Simulation summary

The point defect Be_Si in 3C-SiC (3C polytype, charge 0, spin 1, about C2v symmetry, nucleus: C with 4 Si at 1.89 to 1.90 Å, 3.0 Å from the atom with the most spin, mean of 4 alike) was studied in HSE06, where its principal ¹³C hyperfine coupling constant of smallest magnitude equals 2.26 MHz, its ¹³C hyperfine principal value A2 (intermediate in magnitude) equals 2.34 MHz, its principal ¹³C hyperfine coupling constant of largest magnitude equals 10.4 MHz and its part of the ¹³C hyperfine constant a_iso due to core-electron spin polarization equals -2.87 MHz. Within HSE06, the N_C-Sn_C associate in cubic diamond (C) (charge 0, spin 1/2, about Cs symmetry, nucleus: C with 4 C at 1.53 to 1.54 Å, 3.72 Å from the atom with the most spin, mean of 2 alike) is found to have a principal ¹³C hyperfine coupling constant of smallest magnitude of 11.9 MHz, a ¹³C hyperfine principal value A2 (intermediate in magnitude) of 12.1 MHz, a principal ¹³C hyperfine coupling constant of largest magnitude of 15.8 MHz and a part of the ¹³C hyperfine constant a_iso due to core-electron spin polarization of -0.78 MHz.